## trigonal FeNb$_{2}$S$_{4}$ (P-3m1)
r2SCAN+rVV10 results
D(E$_{F}$): 0.32 per eV per atom

## orthorhombic Pd$_{3}$CuGe$_{2}$ (Ibam)
DFT-r2SCAN results
average QTAIM atomic volume of Pd: 16.7 Å^3
average QTAIM atomic volume of Cu: 11.6 Å^3
average QTAIM atomic volume of Ge: 14.0 Å^3

## trigonal Ca$_{3}$Cu$_{2}$Zn$_{2}$As$_{4}$ (P-3m1)
DFT-r2SCAN results
energy spacing of the two uppermost valence bands: 0.00 eV

## LiCr3O8 (C2/m)
r2SCAN+U results
first-neighbor distance r(Cr–O): 1.58 Å
first-neighbor distance r(Li–O): 2.14 Å